DFT results

a-GeSe2, one HF molecule by r²SCAN+rVV10 (remark: not checked against measurements; a learned potential made the glass) → median lowest-site insertion energy E_ins (5 cells, free-gas reference, negative = bound) -0.48 eV, ZPE-corrected solution energy at the most stable site (relative to the free gas, negative if bound, median of 5 cells) -0.43 eV